Simulation summary

Within r2SCAN+rVV10, the band of the antisymmetric Al-N stretch of N bonded to two Al and Mo (mixed with the skeletal bend at Mo bonded to Cl, N and two O; one mode per cell) at the reacting site after the step MoO2Cl2 → MoO2Cl* + Cl* on bare AlN(10-10) (0.9 nm² cell) (remark: the product may have lower forms) is found to have a harmonic wavenumber of 710 cm-1.

the hcp Ru(0001) / 7 atomic planes of N-terminated WC-type TaN(0001) / hcp Ru(0001) junction (listed from the bottom up, matched at 16:13:16 surface cells, strained by up to 1.4%, each crystal's close-packed rows turned from the last one's by 14° then 14°) was studied in r2SCAN + Landauer transport (remark: this method missed its lab check on sharp joins of pure metals; an idealized interface), where its specific resistance equals 9.84 fΩ m², its mean electron reflection probability equals 94.3 % and its Landauer conductance per area equals 0.09585 ×10¹⁵ S/m².

Within PBE0-D3(BJ)//ωB97X-D3(BJ), the CCl₂⁻ + Br dissociation channel of electron attachment to an isolated CCl₂Br molecule (remark: not checked against measurements) is found to have a thermochemical threshold energy at 0 K of 0.78 eV.

The etch step (*O)SiF3 + CH3F(g) → *OCH3 + SiF4(g) (CH3F breaking the last Si-O back bond; once the site has reacted with 2 HF) on α-cristobalite SiO₂(101) slab terminated by 4.9 single Si–OH groups per nm² of surface (1.63 nm² cell) was studied in r2SCAN+rVV10, where its length of the new O-C bond in the product equals 1.44 Å.